Computed values

At the LAK on r²SCAN geometries level, an O vacancy (charge +1; the missing O was bonded to 2 In and 1 Ga; nearest metals In at 1.9 Å, In at 2.0 Å, Ga at 2.6 Å, Ga at 2.7 Å and In at 3.5 Å) in InGaZnO4 (amorphous) (remark: not checked against measurements; a learned potential made the glass) shows an overall ESR hyperfine broadening from In, Ga and H nuclei (standard deviation σ) of 322.9 mT, a root-mean-square width of the entire electron spin resonance spectrum arising from indium, gallium and hydrogen hyperfine interactions (neglecting the nucleus that broadens it most) of 166.8 mT and a spin participation ratio (as a fraction of a cell of about 170 atoms) of 0.051.